First-principles data

hydrogen interstitial near the interface between orthorhombic HfO2(100) and amorphous Al2O3, on the a-Al2O3 side, 3.5 Å from interface 1, bonds: 1 O at charge +1, 2 Al at charge -1; HSE06 (remark: one site in one model; shallow levels aren't counted; its depth differs with its charge); stable charge with the Fermi level at the VBM of orthorhombic HfO2 1 e; stable charge with the Fermi level at the CBM of orthorhombic HfO2 -1 e